Within DFT (PBEsol), MnCoPdNi (space group Pmmm) (+0.5% biaxial strain in the (001) plane) is found to have a unit-cell parameter a of 3.619 angstrom, a lattice constant b of 3.634 angstrom, a c of 3.658 angstrom, a crystallographic density D_x of 9.629 g/cc, a mean nearest-neighbor separation of 2.565 angstrom and a minimum first-shell distance around Co of 2.565 angstrom.